Task: estimate the r²SCAN result for the potassium niobium oxide KNb₇O₉ in P4/mmm.
Answer: modulus of elasticity in shear 119 GPa and Young's modulus 300 GPa

Task: estimate the r2SCAN+rVV10, from the optical spectrum result for the calcium indium oxide Ca₄InO₅ in I4/m.
Answer: Drude plasma frequency 2.24 eV

Q: What does r²SCAN give for the (100) surface of Li3Au13 in Im-3m?
A: The specific surface energy is 1.03 J/m².

Q: What does r2SCAN+rVV10 give for Cd₂Se₃TeZn₂ in C2?
A: The ρ_calc is 5.62 g/cm^3, the energy relative to the most stable decomposition products is 25 meV per atom and the cohesive energy is 2.78 eV per atom.